Simulation summary

According to r2SCAN+rVV10, monoclinic Ce2H(NH2)N2 in Pm, #6 has a volume of 11.9 Å³/atom.